Sn$_2$GeSi$_5$ (P3m1), Sb at the Ge position (site 2 of 2), sublattice concentration 1/6 / B3PW91 (remark: doubtful) / cell spin magnetic moment 1 μB